When LiAuO2 [I4_122, no. 98] is calculated with DFT (r2SCAN), the electron mass m* in the basal (ab) plane is 1.7 m₀ and the m_e*[001] is 0.61 m₀. We ran r²SCAN+rVV10 on Na2CdBr2Cl2 [Cmmm, no. 65] and found that its m_e*[001] is 0.35 m₀, its m_e* along a is 0.36 m₀ and its electron m* (∥ b) is 0.48 m₀. We ran DFT (r2SCAN) on NaGaCr2O8 [C2/m, no. 12] and found that its effective electron mass at 20° to the a direction is 2.0 m₀, its electron m* (∥ b) is 3.6 m₀ and its m_e* (20° from c*) is 3.7 m₀. When BaPbO2 [P21/c] is calculated with DFT (r2SCAN), the m_e* at 4° from c is 0.30 m₀, the electron m* (∥ b) is 0.32 m₀ and the electron effective mass m* along a direction tilted 4° from the reciprocal axis a* is 3.5 m₀. When C15H12F2O2 [P-1, no. 2] is calculated with r²SCAN+rVV10, the electron m* (∥ b) is 5.0 m₀ and the effective electron mass at 11° to the a direction is 27 m₀. When KSmIn2I6 [R3] is calculated with r²SCAN+rVV10, the electron mass m* in the basal (ab) plane is 3.4 m₀ and the m_e*[001] is 1.9 m₀. When La2CuScSe5 [Cmc2_1, no. 36] is calculated with DFT (r2SCAN), the m_e* along a is 0.78 m₀, the m_e*[001] is 1.1 m₀ and the electron m* (∥ b) is 9.5 m₀. We ran r²SCAN+rVV10 on Li(NH3)2Br [C2/c, no. 15] and found that its electron effective mass m* along a direction tilted 5° from the reciprocal axis a* is 0.42 m₀, its m_e* at 5° from c is 0.48 m₀ and its electron m* (∥ b) is 0.53 m₀. When C14H14N12O6Zn [P-1, no. 2] is calculated with r²SCAN+rVV10, the effective electron mass along a direction 2° from [010] is 19 m₀. When Cs4Ge3Br10 [I4/mmm, no. 139] is calculated with r²SCAN+rVV10, the electron mass m* in the basal (ab) plane is 0.16 m₀ and the m_e*[001] is 17 m₀. We ran r²SCAN+rVV10 on Na3DyTm2Te6 [C2/m] and found that its m_e* along a is 0.39 m₀, its electron m* (∥ b) is 0.39 m₀ and its electron effective mass perpendicular to the ab plane is 0.64 m₀. When LiGaI3 [P21/m] is calculated with r²SCAN+rVV10, the electron m* (∥ b) is 0.97 m₀, the m_e* at 14° from c is 1.1 m₀ and the electron effective mass m* along a direction tilted 14° from the reciprocal axis a* is 5.5 m₀. We ran r²SCAN+rVV10 on Rb3KTl2Br6 [C2/m, no. 12] and found that its effective electron mass at 3° to the a direction is 0.49 m₀, its electron m* (∥ b) is 0.50 m₀ and its m_e* (3° from c*) is 0.94 m₀. We ran DFT (r2SCAN) on Ba2PuO2(AsO4)2 [C2/m, no. 12] and found that its electron m* (∥ b) is 3.3 m₀. When Na2Lu3(TeO3)4I3 [P2/c, no. 13] is calculated with DFT (r2SCAN), the m_e* (7° from c*) is 0.89 m₀, the effective electron mass at 7° to the a direction is 1.4 m₀ and the electron m* (∥ b) is 6.3 m₀. We ran DFT (r2SCAN) on lithium diarsenate [P-1, no. 2] and found that its electron effective mass at 12° from [011] is 0.52 m₀, its effective electron mass at 14° to the a direction is 0.69 m₀ and its electron effective mass at 16° from [01−1] is 0.71 m₀. When Hf2TiPt4Sb4 [I-42m] is calculated with DFT (r2SCAN), the electron mass m* in the basal (ab) plane is 0.32 m₀ and the m_e*[001] is 0.91 m₀. When Rb2KNpO4 [C2/m, no. 12] is calculated with DFT (r2SCAN), the electron m* (∥ b) is 4.4 m₀. We ran DFT (r2SCAN) on Sr2Zn3O5 [Immm, no. 71] and found that its m_e*[001] is 0.31 m₀, its electron m* (∥ b) is 0.35 m₀ and its m_e* along a is 0.38 m₀. We ran DFT (r2SCAN) on tricalcium borate [Pnnm, no. 58] and found that its electron m* (∥ b) is 0.53 m₀, its m_e*[001] is 0.55 m₀ and its m_e* along a is 0.70 m₀. When Na2P2S6 [P2_1/m, no. 11] is calculated with DFT (r2SCAN), the electron m* (∥ b) is 1.7 m₀, the electron effective mass at 5° from [10−1] is 1.9 m₀ and the electron effective mass at 22° from [101] is 23 m₀. When Ca3GaN3 [Cmce] is calculated with DFT (r2SCAN), the m_e*[001] is 0.67 m₀, the electron m* (∥ b) is 0.90 m₀ and the m_e* along a is 5.4 m₀. We ran r²SCAN+rVV10 on Li2SnBr6 [R-3, no. 148] and found that its electron mass m* in the basal (ab) plane is 1.8 m₀ and its m_e*[001] is 5.1 m₀. When Na2LiPdF6 [P2_1/c, no. 14] is calculated with DFT (r2SCAN), the m_e* at 9° from c is 16 m₀ and the electron m* (∥ b) is 31 m₀. When Ba2CuIrO6 [I4/mmm, no. 139] is calculated with DFT (r2SCAN), the electron mass m* in the basal (ab) plane is 0.92 m₀ and the m_e*[001] is 9.4 m₀. When AgCoCl3 [C2/c, no. 15] is calculated with r²SCAN+U+rVV10, the electron effective mass m* along a direction tilted 16° from the reciprocal axis a* is 3.8 m₀, the m_e* at 16° from c is 18 m₀ and the electron m* (∥ b) is 38 m₀. When TlCmTe2 [R-3m, no. 166] is calculated with r²SCAN+rVV10, the electron mass m* in the basal (ab) plane is 0.50 m₀ and the m_e*[001] is 2.6 m₀. We ran r²SCAN+rVV10 on NaSH·H2O [C2/m, no. 12] and found that its m_e* (27° from c*) is 0.41 m₀, its electron m* (∥ b) is 0.46 m₀ and its electron effective mass at 5° from [10−1] is 0.48 m₀. When C13H9Cu2N3O4 [Pc, no. 7] is calculated with r²SCAN+rVV10, the electron m* (∥ b) is 1.2 m₀, the electron effective mass perpendicular to the ab plane is 3.4 m₀ and the m_e* along a is 17 m₀. When Ba3Pd2ThO9 [P-3m1, no. 164] is calculated with DFT (r2SCAN), the electron mass m* in the basal (ab) plane is 0.35 m₀ and the m_e*[001] is 0.41 m₀. We ran r²SCAN+U+rVV10 on Tl3MoCl7 [Cm] and found that its electron m* (∥ b) is 0.59 m₀. When YTcO4Br [C2/m, no. 12] is calculated with DFT (r2SCAN), the effective electron mass at 4° to the a direction is 2.1 m₀, the electron m* (∥ b) is 3.9 m₀ and the m_e* (4° from c*) is 10 m₀.